MgZrNi2Bi2 (1 1 0) (I-42d, no. 122), 4.4 Å thin film by HSE06 → valence band maximum below the vacuum level 4.11 eV